{"compound": "cadmium mercury selenide (CdHgSe2)", "space_group": "Pmn21, no. 31", "system": "(110) face, 11.4 Å film", "method": "DFT-PBE", "calculated band gap [eV]": 0.7}
{"compound": "Ti3Ni3BSi2", "space_group": "P-62m, no. 189", "method": "MACE-MPA-0 (machine-learned potential)", "volume [Å³ per atom]": 12}
{"compound": "thallium titanium fluoride (Tl2TiF6)", "space_group": "P-3m1, no. 164", "method": "DFT-PBE", "bulk modulus [GPa]": 24}
{"compound": "indium aluminum gallium arsenide (In4AlGaAs6)", "space_group": "Cm, no. 8", "system": "(010) face, 18.9 Å film", "method": "HSEsol", "calculated smallest direct gap [eV]": 1.135}
{"compound": "FeVN2Cl2", "space_group": "P-6m2", "method": "rev-vdW-DF2", "lattice constant a [Å]": 3.172, "lattice constant c [Å]": 10.54}
{"compound": "hafnium titanium sulfide (HfTiS6)", "system": "2D slab", "method": "DFT-HSE06", "calculated band gap [eV]": 1.5}
{"compound": "SiC", "space_group": "P63/mmc, no. 194", "method": "DFT-PBEsol", "density of states within about 0.2 eV of the Fermi level [states/eV per atom]": 0.116}
{"compound": "SnSb2Te4", "system": "Tl substituting for Sn in a sheet, under +1% of biaxial strain in its plane, 1 in 4", "method": "PBE+D3(BJ)", "remark": "doubtful: it includes the strain energy of another functional's geometry", "substitution energy [eV]": 0.6}
{"compound": "Li3PSe4", "space_group": "I-42m, no. 121", "system": "lead-on-lithium substitution (Pb_Li) (site 2 of 2), 1 in 12", "method": "DFT-PBE", "substitution energy [eV]": 2.7}
{"compound": "Sn2STe", "space_group": "Cm", "system": "(010) surface, 4.3 Å film", "method": "HSE06@PBE", "calculated smallest direct gap [eV]": 1.819}
{"compound": "Cd2SSe (110)", "space_group": "P4/mmm, no. 123", "system": "11.0 Å film", "method": "DFT-PBEsol", "electron affinity [eV]": 5.1}
{"compound": "Bi2Sb6SeS5Te6", "space_group": "Pm, no. 6", "method": "PBE+D3(BJ)", "calculated band gap [eV]": 0.5}
{"compound": "Li16Nb2N8O", "space_group": "R-3, no. 148", "system": "neutral vacant nitrogen site (Va_N) (site 1 of 2), 27-atom cell", "method": "DFT-r2SCAN", "net spin moment of the cell [μB]": 1, "largest spin moment on one atom [μB]": 0.329}
{"compound": "intermetallic MgCu2", "space_group": "Fd-3m, no. 227", "system": "lithium-on-copper substitution (Li_Cu), 1 in 16", "method": "RPBE", "remark": "doubtful: it includes the strain energy of another functional's geometry", "substitution energy [eV]": 0.2}
{"compound": "Sn2S3Se", "space_group": "P3m1, no. 156", "system": "phosphorus-on-selenium substitution (P_Se) (site 2 of 2), 16.7% P", "method": "LAK", "remark": "doubtful: the moment doesn't fit the electron count, so bands are partly filled on this k-mesh", "calculated widest gap near the Fermi level [eV]": 0.727, "calculated gap between filled and empty levels [eV]": 0.000}
{"compound": "Ga2PSb", "space_group": "P3m1", "system": "(11-20) surface, 4.1 Å film", "method": "DFT-PBE", "electron affinity [eV]": 3.6}